DFT results

compound & symmetry & method & R at λ = 450 nm [%] & R at λ = 550 nm [%] & R at λ = 633 nm [%] & R at λ = 650 nm [%] \\
\hline
Tl6Te3S & C2/m & r²SCAN+rVV10 & 51 & 51 & 47 & 47 \\
Chevrel-phase Mo3S4 & - & r2SCAN & 41 & 41 & 41 & 41 \\
silver zirconium sulfide (AgZr3S6) & R-3, #148 & r2SCAN & 33 & 35 & 31 & 30 \\
Sc-Ni-Ga compound ScNi4Ga8 & I4/mmm, #139 & r2SCAN & 52 & 54 & 51 & 52 \\
TiNi4Rh & P6/mmm & r2SCAN & 68 & 66 & 66 & 66 \\
Sr-In compound Sr3In2 & C2/c, #15 & r2SCAN & 44 & 52 & 57 & 57 \\
Hf-Co-Al compound Hf4Co3Al16 & P4/mmm, #123 & r2SCAN & 51 & 53 & 56 & 57 \\
Pd-Pt-Bi compound Pd2PtBi & Pmma, #51 & r2SCAN & 58 & 61 & 63 & 64 \\
Ti2PdC & R3m & r2SCAN & 42 & 42 & 49 & 49 \\
Y6Ge2SbTe3 & C2/m, #12 & r²SCAN+rVV10 & 34 & 35 & 38 & 38 \\
hafnium copper silicide (Hf3Cu4Si4) & Immm, #71 & r2SCAN & 52 & 50 & 47 & 47 \\
scandium gold germanide (ScAuGe) & P-62m, #189 & r2SCAN & 52 & 50 & 49 & 49 \\
CaMg13 & Fm-3c & r2SCAN & 86 & 85 & 85 & 85 \\
Sc6CuSn2 & P-62m & r2SCAN & 41 & 42 & 40 & 43 \\
Au3Zn2 & Fdd2 & r2SCAN & 69 & 70 & 68 & 69 \\
Rh3Zn2Ga & Cmmm & r2SCAN & 50 & 49 & 47 & 48 \\
VMn2CoIr2Ga2 & P-4m2 & r2SCAN & 53 & 48 & 48 & 48 \\
Ba-Cu compound BaCu & R-3m, #166 & r²SCAN+rVV10 & 38 & 53 & 70 & 70 \\
hafnium niobium nitride (Hf4NbN5) & I4/m, #87 & r2SCAN & 75 & 83 & 84 & 85 \\
Sr-Pd-Au-Ga compound Sr2PdAu3Ga4 & P-4m2, #115 & r2SCAN & 61 & 70 & 70 & 70 \\
La2Rh3ZnAs4 & P-4m2 & r2SCAN & 41 & 43 & 41 & 42 \\
Cr5Si3 & I4/mcm & r2SCAN & 50 & 52 & 55 & 56 \\
ruthenium rhodium boride (RuRh5B4) & C2/m, #12 & r2SCAN & 48 & 53 & 60 & 61 \\
yttrium platinum boride (YPtB4) & I4/mmm, #139 & r2SCAN & 38 & 47 & 47 & 48 \\